{"compound": "InSe₃Tl", "space_group": "R3m, #160", "method": "PBE+D3", "remark": "doubtful", "density of states within about 0.2 eV of the Fermi level [states/eV per atom]": 0.202}
{"compound": "HIV", "space_group": "P6₃/mmc, #194", "system": "at 6 GPa", "method": "AM05", "density of states within about 0.2 eV of the Fermi level [states/eV per atom]": 1.057, "spin polarisation near the Fermi level [%]": 100, "largest spin moment on one atom [μB]": 2.674}
{"compound": "Hf3TiN4", "space_group": "Pm-3m", "method": "PBEsol", "density of states within about 0.2 eV of the Fermi level [states/eV per atom]": 0.373, "shear modulus (Hill average) [GPa]": 178.6, "Young's modulus (Hill average) [GPa]": 444.9, "elastic constant C11 [GPa]": 638.4, "elastic constant C12 [GPa]": 118.2, "elastic constant C44 [GPa]": 138.2}
{"compound": "Mn₃NZn", "space_group": "Pm-3m, #221", "method": "PBE", "remark": "not the ground state", "density of states within about 0.2 eV of the Fermi level [states/eV per atom]": 0.839, "spin polarisation near the Fermi level [%]": -21.83, "largest spin moment on one atom [μB]": 1.438, "measured": "ordered moment 1 μB (cubic, for Mn, 4.2 K, Mn II site)"}